First-principles data

According to r²SCAN, monoclinic sodium lithium rhenium oxide NaLiRe2O8 [C2] has a magnetic moment of 0.00 μ_B/atom. According to r²SCAN, tetragonal barium magnesium arsenide BaMg2As2 [I4/mmm] has a magnetic moment of 0.00 μ_B/atom. According to GGA-PBE, eitelite Na2Mg(CO3)2 has a magnetic moment of 0.00 μ_B/atom. According to r²SCAN, tetragonal sodium copper oxide NaCu3O4 [P4/mmm] has a magnetic moment of 0.00 μ_B/atom. At the r2SCAN+rVV10 level, Rb2MnI6 [I4/m] shows a magnetic moment of 0.34 μ_B/atom. At the r2SCAN+rVV10 level, tetragonal thallium copper sulfide TlCu2S2 [I4/mmm] shows a magnetic moment of 0.00 μ_B/atom. At the r²SCAN level, tetragonal CrRuSbO6 [P42nm] shows a magnetic moment of 0.11 μ_B/atom. According to r²SCAN, tetragonal ordered K0.2Li0.8I [I-4] has a magnetic moment of 0.00 μ_B/atom. According to r2SCAN+U, KBiFe2O5 [P3] (remark: the magnetic order is undecided) has a magnetic moment of 0.00 μ_B/atom. At the r2SCAN+rVV10 level, rhombohedral Ta3C3SeCl [R-3m] shows a magnetic moment of 0.00 μ_B/atom. According to r²SCAN, MnCo2H3 [Pmmm] has a magnetic moment of 1.00 μ_B/atom. At the HSEsol level, tetragonal barium magnesium phosphide BaMg2P2 [I4/mmm] shows a magnetic moment of 0.00 μ_B/atom.